Simulation summary

## Co2CuInMnSi in #160
r2SCAN meta-GGA results
E_form: -0.21 eV atom⁻¹

## bismuth manganese oxide (BiMnO4) in #141
r2SCAN meta-GGA results
E_form: -1.48 eV atom⁻¹

## GeMnO6Te in #149
r²SCAN+U+rVV10 results
E_form: -1.66 eV atom⁻¹

## SrAl3Ge2 in C2/m
r2SCAN meta-GGA results
E_form: -0.37 eV atom⁻¹

## C3Ga2Hf2InMn4 in #63
r2SCAN meta-GGA results
E_form: -0.34 eV atom⁻¹

## tin ruthenium selenide (SnRu2Se4) in #12
r²SCAN+rVV10 results
E_form: -0.29 eV atom⁻¹

## trimagnesium dinitride (Mg3N2) in #167
r2SCAN meta-GGA results
E_form: -0.87 eV atom⁻¹
expt.: Mg3N2 (cubic, Ia-3): formation enthalpy -461 kJ/mol

## CrN5P2 in #2
r²SCAN+rVV10 results
E_form: -0.45 eV atom⁻¹